We ran MPB, on r²SCAN with the gap of HSE06 on ilmenite TiSnO3 and found that its least pitch of two waveguides at 633 nm is 795 nm. We ran r2SCAN on LuNiAs [F-43m] and found that its shear modulus is 63 GPa and its Young's modulus is 159 GPa. We ran r²SCAN+rVV10 on NaCuAl2Te4 [C2] and found that its density is 4.52 g/cm³, its energy above competing phases is 40 meV/atom and its cohesive energy is 3.41 eV/atom. When CsK2P [P63mc] is calculated with HSE06, the calculated least direct gap is 0.95 eV. We ran HSE06 on LiLuMg18Se16S4 [P3m1] and found that its calculated band gap is 0.7 eV. We ran r2SCAN on LaZn2Ga2 [I4/mmm] and found that its density is 6.97 g/cm³, its energy above competing phases is -25 meV/atom, its cohesive energy is 3.10 eV/atom and its states at Fermi level is 0.27 per eV per atom. When Au5Si3 [P2/m] is calculated with r2SCAN, the formation energy is 0.1 eV/atom. We ran r2SCAN on the (12-30) surface of W3MoRe2C6 [P-6] and found that its surface energy is 3.8 J/m2. We ran Boltzmann equation in r²SCAN on CaV6O16 [Pm] (temperature: 300) and found that its mean lattice thermal conductivity at 300 K by the Boltzmann equation in r2SCAN is 3.24 W/(m K), its lattice thermal conductivity in its worst direction at 300 K by the Boltzmann equation in r2SCAN is 1.12 W/(m K), its ratio of the best direction's lattice thermal conductivity to the worst's at 300 K by the Boltzmann equation in r2SCAN is 6.06, its mean width of the phonons, as a share of their frequency, at 300 K by the Boltzmann equation in r2SCAN is 3.16 % and its share of the lattice thermal conductivity that is tunnelling between modes at 300 K by the Boltzmann equation in r2SCAN is 17.67 %. We ran r2SCAN on GeSiAs2 [Cm] and found that its electronic permittivity is 8.52, its lowest optical vibration at Γ is 31 cm⁻¹, its highest vibration at Γ, with the longitudinal shift is 428 cm⁻¹ and its largest principal static permittivity is 10.4. When the (201) face of TlPb2InSe4 [Cmmm] is calculated with r2SCAN, the ionization energy is 4.8 eV. We ran r²SCANh on LiNbO2F2 [P21] and found that its volume is 11 Å³/atom.